DFT results

Within PBEsol on HSE06 geometries, an O dangling bond (backed by one Si) with F in place of the O (charge 0; 5.4 Å into the amorphous SiO2 from the interface; nearest its centre are F at 0.0 Å, Si at 1.6 Å and O at 2.5 Å) in a stack of SiO2 on Si(001) (model 3) (remark: atoms' shifts narrowly missed their lab check; one small model of the interface) is found to have a defect-induced initial-state ΔEB(Si 2p) for one atom at a distance of 1.6 Å from the defect center of 0.52 eV, a defect-induced initial-state ΔEB(O 1s) for one atom at a distance of 2.5 Å from the defect center of 0.27 eV, an average initial-state O 1s BE shift due to the defect for 2 atoms 2.6 Å from its center of 0.26 eV, a defect-induced initial-state ΔEB(O 1s) for one atom at a distance of 2.9 Å from the defect center of -0.49 eV, a defect-induced initial-state ΔEB(O 1s) for one atom at a distance of 3.0 Å from the defect center of -0.10 eV and a defect-induced initial-state ΔEB(O 1s) for one atom at a distance of 3.2 Å from the defect center of -0.16 eV.